Computed values

triclinic ZrTi₃B₂ (space group P1̄, No. 2), (100) plane strained biaxially by -1.5%
functional: r2SCAN
mean atomic volume: 13.7 A^3/atom

monoclinic PtAu₃Pd₃Al (space group C2/c, No. 15)
functional: PBEsol
lowest Γ-point phonon frequency excluding acoustic modes (imaginary reported as negative): 37.69 cm^-1

monoclinic Sb₂STe₂ (space group Cm, No. 8)
functional: LDA
remark: doubtful: it includes the strain energy of another functional's geometry
formation energy: -0.11 eV/atom

monoclinic C₄H₈N₂S₃ (space group P2₁, No. 4), at 3 GPa
functional: DD-r2SCANH
computed direct gap E_g,dir: 3.132 eV

monoclinic Mg₃Pt₂Al₄ (space group C2/m, No. 12), same cell size and shape as Mg₃Pt₂Ga₄
functional: r2SCAN
average nearest-neighbour interatomic distance: 2.575 Å
mean bond length between the Al site and its 10 nearest neighbours: 2.822 Å

cubic LiLuNiPb (space group F4̄3m, No. 216), (001) plane strained biaxially by +0.5%
functional: MS2
mean atomic volume: 16.9 A^3/atom

tetragonal ZrInAl₂ (space group P4/mmm, No. 123)
functional: HSE06
remark: doubtful
Fermi velocity averaged over the Fermi surface: 6.702 10⁵ m/s

tetragonal BaPdGa₆ (space group P4/mmm, No. 123), +2% (001) biaxial strain, out-of-plane dimension fixed
functional: TM
remark: doubtful
electronic density of states near the Fermi level (within about 0.2 eV): 0.386 states/eV per atom

tetragonal AgIn₃As₂Te₂ (space group P4̄m2, No. 115), +1.5% shear, axes [001] and [100]
functional: PBEsol
energy difference ΔE with respect to the unstrained lattice: 0.514 meV per atom
shear stress τ: 0.367 GPa

tetragonal La₂RhNiB₂N₂ (space group P4̄m2, No. 115)
functional: HSE06
computed bandgap: 0.00 eV

monoclinic Fe₂Ir₃ (space group C2/m, No. 12), ↑↑↓ spin order
functional: WC
electronic density of states near the Fermi level (within about 0.4 eV): 1.126 states/eV per atom
spin polarization near E_F: -5.83 %
largest on-site spin moment: 2.502 μ_B
ΔE vs. the FM-start solution: -13.23 meV per Fe atom

rhombohedral C₃H₁₂AlN (space group R3m, No. 160), same cell size and shape as C₃H₁₂GaN
functional: HSE06+BSE
binding energy E_bind of the lowest momentum-direct exciton: 2.069 eV
photon energy of the first optically allowed exciton resonance: 4.735 eV
RI at 589 nm (incl. excitons): 1.708